Calculations on V_O near the a-SiO₂/β-Ga₂O₃(010) interface (3.7 Å from interface 1 on the β-Ga₂O₃ side, 3-fold Ga-coordinated site) with hybrid DFT (HSE06) (remark: one site in one model; a metastable level; this method missed its lab check) yield a (+2/+1) trap energy level above the β-Ga₂O₃ valence band (E_T − E_V) of 3.34 eV, a transition level below conduction band of β-Ga2O3 (+2/+1) of 0.85 eV, an E(+2/+1) − E_V, with E_V of amorphous SiO₂ of 3.81 eV, an energy from the +2/+1 transition level up to the amorphous SiO₂ CBM of 3.66 eV, a (+1/0) trap energy level above the β-Ga₂O₃ valence band (E_T − E_V) of 2.82 eV and a transition level below conduction band of β-Ga2O3 (+1/0) of 1.37 eV.